DFT results

1. InTe [R3m], -1.5% biaxial strain in the (0001) plane: rev-vdW-DF2 E_strain 3.176 meV per atom, ⟨σ_∥⟩ (tension positive) -0.904 GPa